When the (100) surface of Ni7Si3 in C2/m (17.9 Å film) is calculated with DFT-PBEsol, the calculated band gap is 0.0 eV.

We ran r2SCAN+SOC on a neutral Rh-on-Y antisite in Y2RhGa6 in P-3 (27-atom cell, from the pure elements) and found that its defect formation energy is 1.9 eV.